According to r2SCAN+rVV10, Li2CdGeBr6 (space group R3) has an electron density of states mass of 2.5 m_e, an effective density of conduction states at 300 K of 9.9e+19 per cm³, a distance to the next conduction band of 1.05 eV, a hole mass of 2.4 m_e, a hole density of states mass of 7.2 m_e and an effective density of valence states at 300 K of 4.8e+20 per cm³.